Calculated properties

formula; space group; system; theory; result
Li₂PdP₂; I4₁/amd; -; PBEsol; "density 4.40 g/cm³; states at Fermi level 0.20 per eV per atom"
NaNb₂O₄Br₃; Cmm2; -; r²SCAN+rVV10; "density 4.01 g/cm³; energy above competing phases 68 meV/atom; cohesive energy 5.24 eV/atom"
2H beta-GaSe; -; carriers: electrons; full matrix elements in PBEsol, on HSE06's bands; electron mobility from full matrix elements 470 cm²/(V s)
NaCoO₂; P6₃/mmc; -; r²SCAN+U; "density 5.07 g/cm³; energy above competing phases 7 meV/atom"
Y₂AlGe₂; P4/mbm; -; r²SCAN; magnetic moment 0.00 μB/atom
ZrTi₂Pt; P4₂/mmc; -; r²SCAN+rVV10; magnetic moment 0.00 μB/atom
Ba₂ZnO₃; Cmcm; -; r²SCAN; electronic permittivity by r2SCAN 3.98
alpha-quartz BeF₂; P3₁21; -; r²SCAN; computed band gap 9.43 eV